breyite (CaSiO3) (space group P-1), Pb_Si (site 2 of 3), 1 in 6 | AM05 (remark: doubtful: it includes the strain energy of another functional's geometry) | substitution energy E_sub 7.49 eV
NbSn2PtTe7Se (space group Pm) | rev-vdW-DF2 | E_f -0.22 eV atom⁻¹
Cr3Ni5 (space group Cmmm), Au_Ni (site 1 of 3), 1 in 20 | vdW-DF-C09 (remark: doubtful: it includes the strain energy of another functional's geometry) | substitution energy E_sub 0.77 eV
double perovskite Sr2YSbO6(010) surface, 8.8 Å film | SG4 | ionization potential 5.52 eV
ordered In0.25Ga0.75P0.5As0.5 (space group Cm) | r2SCAN | a-axis lattice constant 13.28 Å | b lattice parameter 4.005 Å | c-axis lattice parameter 6.955 Å | volumetric mass density 4.882 g/cc | average nearest-neighbor distance 2.404 Å | angle β between the conventional lattice vectors a and c 99.92 °
V4Co5Sb5 (space group I-4), Mo_V, 1 in 8 | r2SCAN+rVV10 | substitution energy E_sub 1.11 eV
Mg6S5Se(010) surface (space group C2/m), 5.5 Å film | HSE06 | theoretical minimum direct band gap 1.555 eV
ordered TiW0.5Mo0.5C2 (space group R3m) | r2SCAN+rVV10+SOC | DOS within ~0.2 eV of EF 0.337 states/eV per atom